First-principles data

Within DFT-PBEsol, Ba2CrSbO6 (Fm-3m) is found to have a density of 7.012 g/cc, a mean nearest-neighbour (NN) spacing of 2.168 Å, a unit-cell parameter a of 8.019 Å and a Ba-site bond length averaged over the 12 nearest neighbours of 2.835 Å.